Simulation summary

According to r2SCAN, AgGeF5 [C2/c, monoclinic] has an energy separation between the two highest valence bands of 0.00 eV.